Calculated properties

Within HSE12, LiCdPTe4 [I-4] (-2.4% uniaxial strain along [110]) (remark: without LO-TO splitting) is found to have a top optical phonon of 383 cm⁻¹.

TiIr<sub>5</sub>P [P4/mmm] was studied in HISS (remark: without LO-TO splitting), where its top optical phonon equals 388 cm⁻¹.

Within PBEsol, WFe<sub>5</sub> [P-62m] (remark: without LO-TO splitting) is found to have a top optical phonon of 303 cm⁻¹.

Within MACE-MPA-0+D3(BJ) (machine-learned potential), As<sub>2</sub>OS<sub>2</sub> [Cmc2<sub>1</sub>] (remark: without LO-TO splitting) is found to have a top optical phonon of 634 cm⁻¹.

Al4P3As [R-3m] was studied in PET-OMAD-S (machine-learned potential) (remark: without LO-TO splitting), where its top optical phonon equals 332 cm⁻¹.

Li<sub>2</sub>GeSeTe [P2<sub>1</sub>/m] was studied in SevenNet-0 (machine-learned potential) (remark: without LO-TO splitting), where its top optical phonon equals 332 cm⁻¹.

ZnInGaSe2STe [P1] was studied in HISS (remark: without LO-TO splitting), where its top optical phonon equals 341 cm⁻¹.

Within HSE06, ordered ZnS<sub>0.4</sub>Se<sub>0.2</sub>Te<sub>0.4</sub> [R3m] (ε = +1.5% along [1-100], all other strain components zero) (remark: without LO-TO splitting) is found to have a top optical phonon of 322 cm⁻¹.

OsAsSe [P21/c] was studied in r2SCAN (remark: without LO-TO splitting), where its top optical phonon equals 310 cm⁻¹.

Within PBEsol, rhombohedral LaAlO3 [R-3c] (+2.4% biaxial strain in the (10-10) plane) (remark: without LO-TO splitting) is found to have a top optical phonon of 717 cm⁻¹.

WMo3S8 [P-6m2] (+3.38% shear strain between [1-100] and [0001]) was studied in PET-OMAD-S+D3(BJ) (machine-learned potential) (remark: without LO-TO splitting), where its top optical phonon equals 470 cm⁻¹.

BeAl2Te3Se [P1] was studied in PBEsol (remark: without LO-TO splitting), where its top optical phonon equals 472 cm⁻¹.

Within PET-OMat-S (machine-learned potential), ScTe [P6<sub>3</sub>/mmc] (+0.8% isotropic strain within the (0001) plane) (remark: without LO-TO splitting) is found to have a top optical phonon of 210 cm⁻¹.

ordered Ga<sub>0.5</sub>Al<sub>0.5</sub>BP<sub>2</sub> [Amm2] was studied in PBEsol (remark: without LO-TO splitting), where its top optical phonon equals 671 cm⁻¹.

BaAg<sub>2</sub>Se<sub>2</sub> [I4<sub>1</sub>/amd] was studied in Hartree-Fock (remark: without LO-TO splitting), where its top optical phonon equals 211 cm⁻¹.

Mg2CuAlSe4 [I-42m] (+1.5% biaxial strain in the (100) plane) was studied in HSE06 (remark: without LO-TO splitting), where its top optical phonon equals 352 cm⁻¹.

Within SevenNet-0 (machine-learned potential), TaAuZn<sub>4</sub> [P6/mmm] (remark: without LO-TO splitting) is found to have a top optical phonon of 229 cm⁻¹.

Within HSE06, HfSn<sub>2</sub> [Cmcm] (-2.25% equibiaxial strain in (001), other strain components zero) (remark: without LO-TO splitting) is found to have a top optical phonon of 196 cm⁻¹.

Within r2SCAN, Cs2SeN2 [R-3m] (remark: without LO-TO splitting) is found to have a top optical phonon of 2336 cm⁻¹.

Pt<sub>5</sub>Al [P-62m] (lattice parameters set to Pt<sub>5</sub>In values) was studied in PBEsol (remark: without LO-TO splitting), where its top optical phonon equals 181 cm⁻¹.

Within SevenNet-0 (machine-learned potential), WO<sub>3</sub> [Pbcn] (remark: without LO-TO splitting) is found to have a top optical phonon of 1059 cm⁻¹.

Within PET-OMAD-S (machine-learned potential), NaCuS [P4/nmm] (remark: without LO-TO splitting) is found to have a top optical phonon of 266 cm⁻¹.

Within PBEsol, NaTl3Br4 [Cmmm] (+2% uniaxial strain along [010]) (remark: without LO-TO splitting) is found to have a top optical phonon of 117 cm⁻¹.

Within HSE06, HfNbNiSi<sub>3</sub> [Amm2] (remark: without LO-TO splitting) is found to have a top optical phonon of 391 cm⁻¹.